Calculated properties

HfSiO4 (I41/amd), Y on Hf's site next to a vacancy of O, charge +1, atom: Hf with 7 O at 2.05 to 2.38 Å, 2.4 Å from the defect | DFT-r2SCAN | ground-state q$_{Bader}$(Hf): 2.72 e | change in Hf Bader charge relative to the perfect crystal: -0.02 e
hydroxylated (001) surface of monoclinic HfO$_2$ with 7.6 bridging OH groups per nm², surface Hf atom (bonded to 6 O, and to O of the adsorbate; 1.1 Å below the adsorbate-free surface's top heavy atom) beside adsorbed atomic O, coverage 0.95 per nm² | r2SCAN on r2SCAN+rVV10 geometries | ground-state partial charge on Hf from Bader analysis: 2.64 e | Hf Bader charge (core-hole state, incl. hole charge): 2.79 e
Ni$_3$Si (Pm$\bar{3}$m), $\mathrm{Hf_{Ni}}$ | DFT-r2SCAN | Bader charge on Hf: 1.53 e | magnetic moment on the Hf atom: 0 μB | defect relaxation volume: 12.7 Å³ | d$_{min}$(Hf-Ni): 2.52 Å | d$_{min}$(Hf-Si): 2.68 Å
alpha-Al2O3 (R-3c), Hf on Al's site next to a vacancy of Al, charge -2, atom: Hf with 6 O at 1.89 to 2.24 Å, part of the defect | DFT-r2SCAN | ground-state q$_{Bader}$(Hf): 2.60 e
IrSi (Pnma), $\mathrm{Hf_{Ir}}$ | DFT-r2SCAN | Bader charge on Hf: 1.70 e | magnetic moment on the Hf atom: 0 μB | defect relaxation volume: 8.2 Å³ | d$_{min}$(Hf-Si): 2.64 Å | d$_{min}$(Hf-Ir): 2.76 Å
clean Ir(111), Hf atom (bonded to 3 N and C, and to 2 Ir of the surface) of intact adsorbed HfCp(NMe2)3, coverage 0.98 per nm² | r2SCAN on r2SCAN+rVV10 geometries (remark: partly dissociated, with a bond stretched by over 18%) | ground-state partial charge on Hf from Bader analysis: 2.15 e | Hf Bader charge (core-hole state, incl. hole charge): 1.90 e | Bader electrons gained by the adsorbate upon core-hole creation (overestimates the charge transfer): 1.09
Hf atom dissolved interstitially in amorphous Ti$_{38}$B$_{25}$N$_{37}$, relaxed from the largest voids, mean over sites | DFT-r2SCAN (remark: a learned potential made the glass) | QTAIM charge of Hf at the equilibrium position: 2.03 e | Bader volume of Hf at its equilibrium site: 11.7 Å³ | Hf magmom, relaxed site: 0 μB | d$_{min}$(Hf–X) at rest, X = any neighbouring atom: 2.09 Å
monoclinic ZrO$_2$ (P2$_1$/c), $\mathrm{Ge_{Zr}}$-$\mathrm{Hf_{Zr}}$ complex, charge -2, atom: Hf with 7 O at 2.05 to 2.26 Å, part of the defect | DFT-r2SCAN | ground-state q$_{Bader}$(Hf): 2.64 e